scalar-relativistic CCSD(T) run on an isolated pair of neutral Sc and Zn atoms, lowest electronic state found, relative to the separate atoms (remark: not checked against measurements) finished: interatomic potential energy U(r) at r = 0.2 Å = 11555.5 eV, interatomic potential energy U(r) at r = 0.25 Å = 7032.8 eV, interatomic potential energy U(r) at r = 0.3 Å = 4529.8 eV, interatomic potential energy U(r) at r = 0.35 Å = 3082.0 eV, interatomic potential energy U(r) at r = 0.4 Å = 2196.6 eV, interatomic potential energy U(r) at r = 0.45 Å = 1600.0 eV
scalar-relativistic MP2 run on isolated neutral Na–Y atom pair, lowest-energy electronic solution found, vs. two non-interacting atoms (remark: not checked against measurements) finished: interatomic potential energy U(r) at r = 1.3 Å = 29.10 eV, interatomic potential energy U(r) at r = 1.4 Å = 20.61 eV, interatomic potential energy U(r) at r = 1.5 Å = 14.63 eV, interatomic potential energy U(r) at r = 1.6 Å = 10.46 eV, interatomic potential energy U(r) at r = 1.8 Å = 5.620 eV, interatomic potential energy U(r) at r = 2 Å = 3.272 eV
scalar-relativistic MP2 run on an isolated pair of neutral N and Ne atoms, lowest electronic state found, relative to the separate atoms (remark: not checked against measurements) finished: interatomic potential energy U(r) at r = 0.7 Å = 61.87 eV, interatomic potential energy U(r) at r = 0.8 Å = 36.53 eV, interatomic potential energy U(r) at r = 0.9 Å = 22.76 eV, interatomic potential energy U(r) at r = 1 Å = 15.09 eV, interatomic potential energy U(r) at r = 1.1 Å = 10.66 eV, interatomic potential energy U(r) at r = 1.2 Å = 7.993 eV
scalar-relativistic MP2 run on an isolated pair of neutral C and K atoms, lowest electronic state found, relative to the separate atoms (remark: not checked against measurements) finished: interatomic potential energy U(r) at r = 0.1 Å = 8559.1 eV, interatomic potential energy U(r) at r = 0.125 Å = 6024.8 eV, interatomic potential energy U(r) at r = 0.15 Å = 4465.3 eV, interatomic potential energy U(r) at r = 0.2 Å = 2683.7 eV, interatomic potential energy U(r) at r = 0.25 Å = 1714.8 eV, interatomic potential energy U(r) at r = 0.3 Å = 1141.8 eV
scalar-relativistic PBE0 run on isolated neutral Mg–Rb atom pair, lowest-energy electronic solution found, vs. two non-interacting atoms (remark: not checked against measurements) finished: interatomic potential energy U(r) at r = 1.1 Å = 67.38 eV, interatomic potential energy U(r) at r = 1.2 Å = 48.27 eV, interatomic potential energy U(r) at r = 1.3 Å = 34.58 eV, interatomic potential energy U(r) at r = 1.4 Å = 24.87 eV, interatomic potential energy U(r) at r = 1.5 Å = 18.05 eV, interatomic potential energy U(r) at r = 1.6 Å = 13.31 eV
scalar-relativistic ωB97M-V run on isolated neutral He–V atom pair, lowest-energy electronic solution found, vs. two non-interacting atoms (remark: not checked against measurements) finished: interatomic potential energy U(r) at r = 1.2 Å = 4.926 eV, interatomic potential energy U(r) at r = 1.3 Å = 3.089 eV, interatomic potential energy U(r) at r = 1.4 Å = 1.968 eV, interatomic potential energy U(r) at r = 1.5 Å = 1.297 eV, interatomic potential energy U(r) at r = 1.6 Å = 0.881 eV, interatomic potential energy U(r) at r = 1.8 Å = 0.488 eV
scalar-relativistic LDA run on isolated neutral Al–Ti atom pair, lowest-energy electronic solution found, vs. two non-interacting atoms (remark: not checked against measurements) finished: interatomic potential energy U(r) at r = 0.45 Å = 861.2 eV, interatomic potential energy U(r) at r = 0.5 Å = 633.9 eV, interatomic potential energy U(r) at r = 0.6 Å = 371.2 eV, interatomic potential energy U(r) at r = 0.7 Å = 237.7 eV, interatomic potential energy U(r) at r = 0.8 Å = 160.5 eV, interatomic potential energy U(r) at r = 0.9 Å = 106.0 eV
scalar-relativistic MP2 run on isolated neutral Cs–La atom pair, lowest-energy electronic solution found, vs. two non-interacting atoms (remark: not checked against measurements) finished: interatomic potential energy U(r) at r = 0.9 Å = 528.9 eV, interatomic potential energy U(r) at r = 1 Å = 354.9 eV, interatomic potential energy U(r) at r = 1.1 Å = 248.4 eV, interatomic potential energy U(r) at r = 1.2 Å = 178.2 eV, interatomic potential energy U(r) at r = 1.3 Å = 129.3 eV, interatomic potential energy U(r) at r = 1.4 Å = 94.69 eV
scalar-relativistic Hartree-Fock run on isolated neutral P–La atom pair, lowest-energy electronic solution found, vs. two non-interacting atoms (remark: not checked against measurements) finished: interatomic potential energy U(r) at r = 0.25 Å = 8807.8 eV, interatomic potential energy U(r) at r = 0.3 Å = 5844.2 eV, interatomic potential energy U(r) at r = 0.35 Å = 3944.6 eV, interatomic potential energy U(r) at r = 0.4 Å = 2758.9 eV, interatomic potential energy U(r) at r = 0.45 Å = 2002.8 eV, interatomic potential energy U(r) at r = 0.5 Å = 1499.7 eV
scalar-relativistic MP2 run on an isolated pair of neutral O and Ne atoms, lowest electronic state found, relative to the separate atoms (remark: not checked against measurements) finished: interatomic potential energy U(r) at r = 0.3 Å = 863.4 eV, interatomic potential energy U(r) at r = 0.35 Å = 601.2 eV, interatomic potential energy U(r) at r = 0.4 Å = 424.2 eV, interatomic potential energy U(r) at r = 0.45 Å = 303.0 eV, interatomic potential energy U(r) at r = 0.5 Å = 219.1 eV, interatomic potential energy U(r) at r = 0.6 Å = 118.3 eV
scalar-relativistic r2SCAN run on isolated neutral Rh–Hf atom pair, lowest-energy electronic solution found, vs. two non-interacting atoms (remark: not checked against measurements) finished: interatomic potential energy U(r) at r = 0.8 Å = 620.0 eV, interatomic potential energy U(r) at r = 0.9 Å = 361.7 eV, interatomic potential energy U(r) at r = 1 Å = 213.5 eV
scalar-relativistic LDA run on homonuclear pair of neutral tungsten atoms in isolation, lowest-energy electronic solution found, vs. two non-interacting atoms (remark: not checked against measurements) finished: interatomic potential energy U(r) at r = 1 Å = 258.4 eV
scalar-relativistic CCSD(T) run on an isolated pair of neutral Na and Fe atoms, lowest electronic state found, relative to the separate atoms (remark: not checked against measurements) finished: interatomic potential energy U(r) at r = 1 Å = 52.47 eV, interatomic potential energy U(r) at r = 1.1 Å = 33.35 eV, interatomic potential energy U(r) at r = 1.2 Å = 21.45 eV, interatomic potential energy U(r) at r = 1.3 Å = 14.31 eV, interatomic potential energy U(r) at r = 1.4 Å = 9.461 eV, interatomic potential energy U(r) at r = 1.5 Å = 6.329 eV
scalar-relativistic ωB97M-V run on isolated neutral Si–Fe atom pair, lowest-energy electronic solution found, vs. two non-interacting atoms (remark: not checked against measurements) finished: interatomic potential energy U(r) at r = 1.8 Å = -0.755 eV, interatomic potential energy U(r) at r = 2 Å = -1.665 eV
scalar-relativistic CCSD(T) run on an isolated pair of neutral Cu and Y atoms, lowest electronic state found, relative to the separate atoms (remark: not checked against measurements) finished: interatomic potential energy U(r) at r = 0.8 Å = 311.7 eV, interatomic potential energy U(r) at r = 1.8 Å = 2.346 eV, interatomic potential energy U(r) at r = 2 Å = -0.121 eV, interatomic potential energy U(r) at r = 2.2 Å = -1.351 eV
scalar-relativistic LDA run on isolated neutral Be–Ca atom pair, lowest-energy electronic solution found, vs. two non-interacting atoms (remark: not checked against measurements) finished: interatomic potential energy U(r) at r = 2.2 Å = 0.668 eV, interatomic potential energy U(r) at r = 2.4 Å = 0.227 eV, interatomic potential energy U(r) at r = 2.6 Å = -0.068 eV, interatomic potential energy U(r) at r = 2.8 Å = -0.315 eV
scalar-relativistic CCSD(T) run on an isolated pair of neutral Y and I atoms, lowest electronic state found, relative to the separate atoms (remark: not checked against measurements) finished: interatomic potential energy U(r) at r = 0.4 Å = 5607.0 eV, interatomic potential energy U(r) at r = 0.45 Å = 4008.4 eV, interatomic potential energy U(r) at r = 0.5 Å = 2977.0 eV, interatomic potential energy U(r) at r = 0.6 Å = 1732.0 eV, interatomic potential energy U(r) at r = 0.7 Å = 1027.1 eV, interatomic potential energy U(r) at r = 0.8 Å = 621.1 eV
scalar-relativistic PBE0 run on isolated neutral Ne–Ru atom pair, lowest-energy electronic solution found, vs. two non-interacting atoms (remark: not checked against measurements) finished: interatomic potential energy U(r) at r = 3 Å = 0.051 eV
scalar-relativistic Hartree-Fock run on isolated neutral Co–Re atom pair, lowest-energy electronic solution found, vs. two non-interacting atoms (remark: not checked against measurements) finished: interatomic potential energy U(r) at r = 0.3 Å = 11014.6 eV, interatomic potential energy U(r) at r = 0.35 Å = 7272.3 eV, interatomic potential energy U(r) at r = 0.4 Å = 4902.4 eV, interatomic potential energy U(r) at r = 0.45 Å = 3417.4 eV, interatomic potential energy U(r) at r = 0.5 Å = 2449.6 eV, interatomic potential energy U(r) at r = 0.6 Å = 1316.9 eV
scalar-relativistic Hartree-Fock run on isolated neutral Ar–Br atom pair, lowest-energy electronic solution found, vs. two non-interacting atoms (remark: not checked against measurements) finished: interatomic potential energy U(r) at r = 0.2 Å = 11571.2 eV, interatomic potential energy U(r) at r = 0.25 Å = 7079.3 eV, interatomic potential energy U(r) at r = 0.3 Å = 4605.6 eV, interatomic potential energy U(r) at r = 0.35 Å = 3172.0 eV, interatomic potential energy U(r) at r = 0.4 Å = 2290.9 eV, interatomic potential energy U(r) at r = 0.45 Å = 1681.6 eV
scalar-relativistic r2SCAN run on isolated neutral Li–In atom pair, lowest-energy electronic solution found, vs. two non-interacting atoms (remark: not checked against measurements) finished: interatomic potential energy U(r) at r = 1.4 Å = 7.186 eV, interatomic potential energy U(r) at r = 1.5 Å = 5.008 eV, interatomic potential energy U(r) at r = 1.6 Å = 3.456 eV, interatomic potential energy U(r) at r = 1.8 Å = 1.538 eV, interatomic potential energy U(r) at r = 2 Å = 0.439 eV, interatomic potential energy U(r) at r = 2.2 Å = -0.305 eV
scalar-relativistic ωB97M-V run on isolated neutral Cl–Mn atom pair, lowest-energy electronic solution found, vs. two non-interacting atoms (remark: not checked against measurements) finished: interatomic potential energy U(r) at r = 0.5 Å = 851.2 eV, interatomic potential energy U(r) at r = 0.6 Å = 497.5 eV, interatomic potential energy U(r) at r = 0.7 Å = 292.8 eV, interatomic potential energy U(r) at r = 0.8 Å = 169.0 eV, interatomic potential energy U(r) at r = 0.9 Å = 102.1 eV, interatomic potential energy U(r) at r = 1 Å = 65.77 eV
scalar-relativistic r2SCAN run on an isolated pair of neutral Cd and Lu atoms, lowest electronic state found, relative to the separate atoms (remark: not checked against measurements) finished: interatomic potential energy U(r) at r = 1.5 Å = 30.70 eV, interatomic potential energy U(r) at r = 1.6 Å = 20.97 eV, interatomic potential energy U(r) at r = 1.8 Å = 10.05 eV, interatomic potential energy U(r) at r = 2 Å = 4.902 eV, interatomic potential energy U(r) at r = 2.2 Å = 2.266 eV, interatomic potential energy U(r) at r = 2.4 Å = 0.829 eV
scalar-relativistic r2SCAN run on isolated neutral O–Ba atom pair, lowest-energy electronic solution found, vs. two non-interacting atoms (remark: not checked against measurements) finished: interatomic potential energy U(r) at r = 1.1 Å = 36.07 eV, interatomic potential energy U(r) at r = 1.2 Å = 18.56 eV, interatomic potential energy U(r) at r = 1.3 Å = 8.116 eV, interatomic potential energy U(r) at r = 1.4 Å = 1.883 eV, interatomic potential energy U(r) at r = 1.5 Å = -1.847 eV, interatomic potential energy U(r) at r = 1.6 Å = -4.071 eV